Simulation summary

With r2SCAN with HSE06's shift, we obtain for a-Hf–Si–Ta–O (20.9 at.% Hf, 7.8 at.% Si, 3.9 at.% Ta and 67.3 at.% O) (remark: a learned potential made the glass) a theoretical Tauc bandgap E_g of 5.273 eV and a n(633 nm) of 1.954.

Calculations on a-Hf–Al–La–Si–O–N (17 at.% Hf, 16.2 at.% Al, 1.8 at.% La, 1.8 at.% Si, 60 at.% O and 3.2 at.% N) with r2SCAN+rVV10 (remark: a learned potential made the glass) yield a density d of 6.66 g cm⁻³.

With r2SCAN+rVV10, we obtain for a-Ti–Pb–O (30.6 at.% Ti, 4.2 at.% Pb and 65.3 at.% O) (remark: a learned potential made the glass) an average O Born effective charge Z* of -2.65 e, an average Pb Born effective charge Z* of 3.50 e and an average Ti Born effective charge Z* of 5.20 e.

With HSE06 hybrid DFT, we obtain for P_Hf in a-HfO2 (averaged over sites) (remark: this method missed its lab check; a learned potential made the glass) an unrelaxed charge transition level from E_VBM, 0 → +1 in the 0 geometry of 1.02 eV, a vertical charge transition level below the CBM, charge 0 to +1 of 4.64 eV, an unrelaxed charge transition level from E_VBM, 0 → -1 in the 0 geometry of 4.51 eV, a vertical charge transition level below the CBM, charge 0 to -1 of 1.14 eV, an unrelaxed charge transition level from E_VBM, -1 → 0 in the -1 geometry of 0.96 eV and a vertical charge transition level below the CBM, charge -1 to 0 of 4.69 eV.

With r2SCAN with HSE06's shift, we obtain for a-Zr–Mg–Ti–O (17.4 at.% Zr, 11.1 at.% Mg, 8.5 at.% Ti and 63 at.% O) (remark: a learned potential made the glass) a theoretical Tauc bandgap E_g of 4.410 eV and a n(633 nm) of 2.095.

With r2SCAN+rVV10, we obtain for amorphous Al91Zr9 oxynitride with 41% N (remark: a learned potential made the glass) a density d of 3.42 g cm⁻³.

With r2SCAN+rVV10, we obtain for a-Sn–Zn–O (25.1 at.% Sn, 12.4 at.% Zn and 62.5 at.% O) (remark: a learned potential made the glass) an average O Born effective charge Z* of -2.05 e, an average Sn Born effective charge Z* of 4.02 e and an average Zn Born effective charge Z* of 2.22 e.

With r2SCAN+rVV10, we obtain for glassy Te-As-S-Se (27 at.% As, 27 at.% S and 17 at.% Se, balance Te) (remark: a learned potential made the glass; its conductivities tend to be high) a Cahill-Pohl minimum thermal conductivity at 300 K of 0.26 W/(m·K), a high-temperature limit of the Cahill-Pohl minimum thermal conductivity of 0.27 W/(m·K), a longitudinal speed of sound of 2.21 km s⁻¹ and a transverse sound speed c_T of 1.21 km s⁻¹.

With r2SCAN+rVV10, we obtain for a-Al–B–Si–Zr–O (15.1 at.% Al, 10.9 at.% B, 9.8 at.% Si, 1.9 at.% Zr and 62.3 at.% O) (remark: a learned potential made the glass) a volumetric mass density of 2.643 g cm⁻³, a Young modulus of 77.635 GPa, an average number of nearest neighbors per cation of 4.004, an average bond length d_avg of 1.679 Å and a per-atom formation energy of -2.946 eV per atom.

Calculations on a-Al–Si–La–O (17.2 at.% Al, 16.8 at.% Si, 2.6 at.% La and 63.4 at.% O) with HSE06 hybrid DFT (remark: a learned potential made the glass) yield a theoretical bandgap with tail states of 5.664 eV.

Calculations on holes trapped by the film itself in a-SiN1.333 (averaged over sites) with HSE06 hybrid DFT (remark: this method missed its lab check in oxides; a learned potential made the glass) yield an unrelaxed charge transition level from E_VBM, +1 → 0 in the +1 geometry of 1.33 eV and a vertical charge transition level below the CBM, charge +1 to 0 of 2.88 eV.

With r2SCAN+rVV10, we obtain for amorphous Si28Sr26Al23Zr23 oxynitride with 44% N (remark: a learned potential made the glass; this method failed its lab check; its conductivities tend to be low) a harmonic Allen-Feldman heat conductivity at 300 K of 0.728 W/(m·K) and a 300 K thermal diffusivity of 0.352 mm²/s.